PET-OMat-S (machine-learned potential) predicts that the V-Ga compound VGa₁₂ (space group #204) has a bulk modulus K of 57 GPa.

r2SCAN gives Nb10Ga7 (space group P-31m) a bulk modulus K of 171 GPa.

When CuInTe2 (I-42d) is measured, the bulk modulus is 36 GPa (chalcopyrite). optB88-vdW gives chalcopyrite copper indium telluride a bulk modulus K of 43 GPa.

PBEsol gives barium calcium molybdenum oxide (BaCaMo₂O₈) (space group #82) a bulk modulus K of 70 GPa.

MACE-MPA-0 (machine-learned potential) predicts that neptunium trihydride (space group #164) (remark: doubtful) has a bulk modulus K of 76 GPa.

PET-OMat-S (machine-learned potential) predicts that Al₃In₄P₆As (space group #160) has a bulk modulus K of 65 GPa.

PBEsol predicts that BaB₂HfO₆ (space group #148) has a bulk modulus K of 100 GPa.

PBEsol predicts that LaGaB2O6 (space group R-3) (on the lattice of YGaB2O6) has a bulk modulus K of 212 GPa.